Calculations on the reaction Ru(acac)3 → C15H20O6Ru* + H* (by C-H scission; Ru(acac)3 = tris(acetylacetonato)ruthenium) at a full inhibitor layer of acetic acid (bound by AcOH → C2H3O2* + ½ H2; 7.6 per nm²), less one molecule per cell, on bare Ru(0001) slab (lateral cell area: 1.57 nm²) with r2SCAN+rVV10 yield a partial charge of the reacting Ru atom at the transition state from Bader analysis of 0.11 e, a partial charge of the reacting C atom at the transition state from Bader analysis of -0.14 e and a partial charge of the reacting H atom at the transition state from Bader analysis of 0.03 e.